First-principles data

crystal	theory	remark	nearest-neighbor Ru distance at the saddle point of the minimum-barrier hop [Å]	height above the topmost atom of the clean surface at the saddle point of the lowest-barrier hop [Å]	Bader charge in the transition state (TS) of the easiest hop [e]	abs(ms) of the adatom from Hirshfeld partitioning, saddle point of the lowest-barrier hop [Bohr magnetons]
Ru self-adatom on Ru(0001) with 25 at.% Mo in the outermost layer	r2SCAN+rVV10	the added element's arrangement is assumed	2.40	1.92	0.00	2.14